[r2SCAN+rVV10] one Co atom on free-standing monolayer 1T-HfS2 with two S vacancies, one in each face and as close as they can be, at the transition state for passing through: perpendicular distance from the mid-plane of the sheet = 0.43 Å, q_Bader(Co) = -0.57 e, shortest Co-Hf distance = 2.34 Å, shortest Co-S distance = 2.44 Å, ΔE_def(sheet) = 0.32 eV
[B3LYP-D4/C-PCM] the second intermediate in the aqueous cleavage of the Zr-O bond of Zr(OH)3-OZr(OH)3 (a cluster model of ZrO2) by H2SO4, 3 further explicit waters, etchant at 1 mol/L, its parts already together, a path on which the metal first binds the new group; at this point: with the bond whole and a new group other than water on the metal: length of the Zr–O bond to the leaving group = 2.517 Å
[r2SCAN-D4//ωB97X-D3(BJ)] dissociative (e,2e) ionization of gas-phase In(NCO) to In⁺ and neutral NCO (remark: not checked against measurements): thermochemical threshold at 0 K = 10.01 eV
[RPBE on r2SCAN+rVV10 geometries] a shorted capacitor of wurtzite Ga0.67Sc0.33N (0001) between Al(111) electrodes, 8 cation planes thick, ordered alloy with zigzag chains of the rarer cation, fcc Al strained to fit the film, single domain (remark: the same calculation in r2SCAN+rVV10 missed its lab check; an electrode reconstructed; an interface reacted; includes any change in the interface's bonding): change in electron barrier height on polarisation reversal (pointing away from the electrode minus towards it) = -0.24 eV
[transition-state theory on optB88-vdW//r2SCAN+rVV10] bare W(110), reaction [S]* + Hf(NO3)4 → NO3* + [S]Hf(NO3)3* at a full inhibitor layer of butanethiol (bound by BuSH → C4H9* + S* + ½ H2; 2.7 per nm²), less one molecule per cell,, 1.48 nm² cell, gas at 10 Pa (remark: not checked against measurements; an upper limit; other bonds change too; with estimated vibrations): log10 of the site-normalised net rate (s⁻¹) at 150 °C, parallel reactions not considered = 4.1, log10 of the site-normalised net rate (s⁻¹) at 250 °C, parallel reactions not considered = 4.0, log10 of the site-normalised net rate (s⁻¹) at 350 °C, parallel reactions not considered = 4.0
[r2SCAN-D4/SMD//B3LYP-D4] aqueous cleavage of the Si-H bond of Si(BH3⁻)(SiH3)(OH)-H (a cluster model of silicon with boron) by HF, 3 further explicit waters, etchant at 1 mol/L, an alternative to the lowest path found, dissociative path (remark: this method missed its lab check; rough, as a constrained structure stands in for a saddle): activation free energy at 25 °C (largest rise from the reactants or any earlier minimum) = 98.8 kJ mol⁻¹
[HSE06 hybrid DFT] alpha-quartz SiO2 [P3221], Fe on Si's site: shortest Fe–O bond length, q = -2 = 1.94 Å, off-center displacement of Fe (charge state -2) = 0.16 Å
[r2SCAN meta-GGA] baddeleyite-type hafnium oxide, Zr-N pair (Zr(Hf)–N(i)), charge +1, C1 symmetry, local vibrational mode: the only one (remark: its lab check passed, but had no case like this): harmonic frequency = 878 1/cm, harmonic wavenumber after ¹⁴N → ¹⁵N isotopic substitution at the defect N atom = 864 1/cm, harmonic frequency ω with an O atom 1.46 Å away from the defect's N labeled as ¹⁸O instead of ¹⁶O = 863 1/cm
[r2SCAN meta-GGA] reduced-density amorphous InGaZnO4 (ρ = 4.75 g cm⁻³), Ga atom (bonded to 4 O; 3.52 Å from the defect) at an O vacancy (charge +2; the missing O was bonded to 1 In and 2 Ga; nearest metals Ga at 1.9 Å, Ga at 2.0 Å, In at 2.4 Å, Ga at 3.3 Å and Ga at 3.5 Å) (remark: not checked against measurements; a learned potential made the glass; without the cell's charged background, about 0.2 eV higher per unit of positive charge; with the core hole its sign may differ): ΔEB(Ga 1s, initial state) with respect to the pristine-film Ga average = 0.75 eV, initial-state contribution to the Ga 1s binding energy shift, referenced to the same atom with no defect present = 0.74 eV
[r2SCAN meta-GGA] wurtzite-structure AlN containing 4.17 at.% boron and 4.17 at.% lanthanum relative to total cations, 0 GPa, Al44B2La2N48 quasirandom supercell, single configuration, one polar domain (remark: the same calculation in r2SCAN+rVV10 missed its lab check): piezoelectric charge coefficient (d33) = 5.5 pm/V, piezoelectric charge coefficient (d31) = -2.2 pm/V, piezoelectric charge coefficient (d15) = -3.3 pm/V, film piezoelectric modulus d33,f under substrate clamping, along c = 4.17 pm/V
[optB88-vdW//rev-vdW-DF2] Mo(PF2)2(PF3)3* → Mo(PF2)(PF3)3* + PF2* on Mo(110) (remark: the same calculation in rev-vdW-DF2 missed its lab check; a bond is so stretched that an adsorbate may be little more than its pieces; the path may not begin at the reactant's pose): activation energy (Ea) relative to the adsorbed reactant state = 0.37 eV
[LAK ΔSCF on r2SCAN geometries] amorphous In-Ga-Zn oxide (In:Ga:Zn = 2:1:2), metal with a share of the trapped electrons at an O vacancy (charge 0) (remark: not checked against measurements; a learned potential made the glass; some sites may ionize in a larger cell): mean Ga 2p core-level binding-energy shift over 11 Ga sites (relative to the Ga mean in the defect-free film) = -0.27 eV, min. ΔBE(Ga 2p) (11 Ga sites, vs. mean Ga BE of the defect-free film) = -0.96 eV, Ga 2p binding energy minus its mean over Ga atoms in the defect-free film, highest of 11 sites where the atom in question is Ga = 0.13 eV, 1σ spread of the Ga 2p core-level binding-energy shift over 11 sites where that atom is Ga = 0.30 eV, Ga 2p BE shift vs. the defect-free film's Ga mean (average of the 8 sites with 3 O as bonded neighbors) = -0.32 eV, Ga 2p BE shift vs. the defect-free film's Ga mean (average of the 3 sites with 4 O as bonded neighbors) = -0.16 eV
[RPBE on r2SCAN+rVV10 geometries] one Ru atom on a free-standing octahedral (1T) TiS2 monolayer missing one S atom from the upper face and a nearest S atom from the lower face (remark: not checked against measurements; the empty opening is metastable): Eb for penetration through the sheet, from the landing site = 0.94 eV
[transition-state theory on optB88-vdW//r2SCAN+rVV10 (no better than guessing on published processes)] clean ruthenium (0001) versus OH-terminated amorphous HfO2 (6.7 OH/nm²), initial uptake of bis(ethylcyclopentadienyl)ruthenium after the inhibitor acetic acid (100 Pa; a layer with a one-molecule gap in each cell wherever it stays), precursor supplied at 10 Pa (remark: r2SCAN+rVV10 missed its lab check on sticking probabilities; first steps on ideal surfaces, not a film's selectivity; one patch of a glass that a learned potential made; this approach missed its lab check on selectivity; uptake on HfO2 is rough; uptake on Ru(0001) is rough): decadic logarithm of the uptake rate ratio r(Ru(0001))/r(HfO2) at 150 °C = 17.0, decadic logarithm of the uptake rate ratio r(Ru(0001))/r(HfO2) at 250 °C = 12.8, decadic logarithm of the uptake rate ratio r(Ru(0001))/r(HfO2) at 350 °C = 10.4
[RPBE] Ir (iridium) [Fm-3m], shear plane (111), shear direction [11-2], remaining stresses zero: Cauchy shear stress τ under 1.4% shear deformation = 2.61 GPa, Cauchy shear stress τ under 3.5% shear deformation = 6.38 GPa, Cauchy shear stress τ under 7% shear deformation = 11.9 GPa, Cauchy shear stress τ under 10.5% shear deformation = 15.9 GPa
[harmonic transition-state theory on optB88-vdW//rev-vdW-DF2] the reaction CH3CH2CH3* → CH3CHCH3* + H* on N/Ti-terminated TiN(100) (remark: the same calculation in rev-vdW-DF2 missed its lab check on barriers): 200 °C forward rate constant, log10(k/s⁻¹) = -3.3, 300 °C forward rate constant, log10(k/s⁻¹) = -0.7, 400 °C forward rate constant, log10(k/s⁻¹) = 1.1, log₁₀(k_−1/s⁻¹), reverse step, per site with θ = 1 for each reacting adsorbate, T = 300 °C = 7.5, reactive sticking coefficient at 300 °C (log10) = -12.4